Task: estimate the PBEsol on r²SCAN geometries result for the recoil ejection of O from the surface of (111) surface of aluminum, initially bare, with 3.6 oxygen atoms added per square nanometer (oxygen at the very top of the slab, attached through 3 O–Al bonds, recoiling perpendicularly outward, 0 K, 0.83 nm² cell) (remark: the same calculation in r2SCAN missed its lab check on differences between elements' cohesive energies).
Answer: single-point removal energy of neutral O with no geometry optimization 8.23 eV

Task: estimate the optB88-vdW//rev-vdW-DF2 result for the reaction TiCpCl3* → TiCl3* + (Cp)* on Al-terminated γ-TiAl(110) precovered with 7.3 Cl per nm² (supercell area of 1.37 nm²) (remark: the same calculation in rev-vdW-DF2 missed its lab check on clean surfaces' barriers; the surface itself rearranges; the program warned about an electronic state; counts from the reactant's rearranged layer; the search may have missed a lower arrangement of the layer; may include a further rebuilding of the surface; the layer is metastable; a lower path may have been missed; only an estimate, as no saddle converged).
Answer: transition-state energy referenced to the vapour-phase reactant 1.30 eV

Q: What does PBEsol (partly with r²SCAN force constants) + T-matrix and Boltzmann transport give for copper substituting for carbon in zinc blende SiC (neutral charge state, spin magnetic moment 3 μ<sub>B</sub>) (remark: the same calculation in r2SCAN missed its lab check; leaves out scattering by the defect's spin or reorientation; may not be converged in the phonon mesh; from a small supercell, whose images affect the defect strongly)?
A: The lattice contribution to the thermal conductivity at 300 K with 1 × 10¹⁷ defects per cm³ is 479 W m⁻¹ K⁻¹, the lattice thermal conductivity at 300 K for a defect concentration of 1 × 10¹⁸ cm⁻³ is 455 W m⁻¹ K⁻¹, the lattice thermal conductivity (LTC) with 1 × 10^19 defects/cm^3 at T = 300 K is 363 W m⁻¹ K⁻¹ and the lattice thermal conductivity at 300 K for a defect concentration of 1 × 10²⁰ cm⁻³ is 187 W m⁻¹ K⁻¹.

Task: estimate the HSE06 ΔSCF on r²SCAN+rVV10 geometries result for a surface Si atom (bonded to 3 N, and to F of the adsorbate; 0.2 Å below the adsorbate-free surface's top heavy atom; one of 3 alike) beside reacted NF3 (split into N (on N) and 3 × F (on Si)) on bare (0001)-oriented β-Si<sub>3</sub>N<sub>4</sub> surface (at a coverage of 0.67/nm²) (remark: its lab check passed, but had no case like this; the surface is metastable, as it has a lower form; other products may be lower).
Answer: E<sub>B</sub>(Si 2p3/2) (adsorbate-free surface E<sub>vac</sub> = 0, calibrated to one experimental line) 107.37 eV and Si 2p3/2 core-level shift with respect to the substrate line 0.56 eV

Q: What does rev-vdW-DF2 on r²SCAN+rVV10 geometries give for the reaction Si-C + H2S → Si-SH + H-C of one molecule with one Si-C bond in organosilicate glass (SiCOH) with CH2 as a quarter of its bridges (modelled as Si32C16O48H32) (at one 1.85 Å bond picked as typical, with the attacked Si bonded to 2 O and 2 C, and the leaving C to 2 H and 2 Si at angles of 110°, 110° and 111° to the bond) (remark: barely checked against measurements; the glass is a bond-switching model; probably about 0.2 eV too low, to judge by coupled cluster on molecules)?
A: The relative TS energy ΔE<sub>TS</sub> (w.r.t. the gas-phase reactant and guest-free glass) is 2.23 eV and the ΔE‡ relative to the molecule's lowest minimum beside the bond is 2.80 eV.

Task: estimate the r²SCAN+rVV10//rev-vdW-DF2 result for the reaction WH2Cp2(g) + 10 H2O2(g) → W(s) + 10 CO2(g) + 16 H2(g) (remark: this method missed its lab check, putting depositions too far uphill).
Answer: electronic energy of reaction -26.67 eV, reaction Gibbs energy at 200 °C with all gaseous species at partial pressures of 1 bar -37.90 eV, reaction Gibbs energy at 300 °C with all gaseous species at partial pressures of 1 bar -39.65 eV and reaction Gibbs energy at 400 °C with all gaseous species at partial pressures of 1 bar -41.43 eV

Task: estimate the RPBE//rev-vdW-DF2 result for the reaction cyclo[CH2CH2CH2CHCH2CH2CHCH]* → cod* + H* on Al/Cu-terminated θ-CuAl2(101) (cod: 1,5-cyclooctadiene) (remark: not checked against measurements).
Answer: reaction energy with each species adsorbed separately 0.56 eV

Q: What does HSE06-D3(BJ)//r²SCAN+rVV10 give for the reaction O-GaEt2* + O3 → O-GaEt(OOOEt)* (oxidant's insertion; following O-H* + GaEt3 → O-GaEt2* + C2H6; the grafted Ga is bonded to one O and one OH of the surface) on hydroxylated beta-Ga<sub>2</sub>O<sub>3</sub> (010) surface with 5.8 terminal and 5.8 bridging OH groups per square nanometre (1.37 nm² supercell) (remark: not checked against measurements; an electron probably moves on adsorption; its electronic state is in doubt; the surface has already gained unpaired spins)?
A: The adsorption energy before reaction (negative if bound) is -1.15 eV.

Q: What does r²SCAN give for yttrium substituting for hafnium adjacent to a missing oxygen atom in monoclinic HfO<sub>2</sub> (charge -1, on the O site with 3 Hf at 2.04 to 2.14 Å, atom: Y with 6 O at 2.16 to 2.40 Å, part of the defect) (remark: the vacancy's electrons may be shared out unevenly)?
A: The ground-state partial charge on yttrium from Bader analysis is 2.10 e.

Q: What does r²SCAN+rVV10 give for Cl/ZrN(100) with 19.1 Cl atoms nm⁻² adsorbed on the originally clean surface (0.84 nm² supercell) (remark: a rebuilt layer, which a real surface needn't reach; its electronic state is in doubt; the slab may be too thin)?
A: The broken backbonds per supercell is 32.

Task: estimate the r²SCAN on HSE06 geometries result for calcium substituting for aluminum adjacent to calcium substituting for aluminum in w-AlN (charge 0, spin 1, about C1 symmetry, nucleus: Al with 4 N at 1.84 to 1.89 Å, 1.84 Å from the atom with the most spin, mean of 2 alike) (remark: the isotropic part lacks core polarization).
Answer: isotropic component of the aluminum-27 hyperfine interaction -14.1 MHz and ²⁷Al anisotropic hyperfine constant b (A∥ = a + 2b) 0.37 MHz

Task: estimate the LDA result for Hf<sub>0.5</sub>Zr<sub>0.5</sub>O<sub>2</sub>, tetragonal, S.G. P42/nmc, cation sites 9.38% Ga and 9.38% P (relaxed lattice parameters and positions (zero stress), one Hf<sub>13</sub>Zr<sub>13</sub>Ga<sub>3</sub>P<sub>3</sub>O<sub>64</sub> SQS, no configurational averaging) (remark: the same calculation in r2SCAN+rVV10 missed its lab check; the tetragonal cell is distorted, and is tetragonal only on average).
Answer: energy relative to the monoclinic phase -35.2 meV per formula unit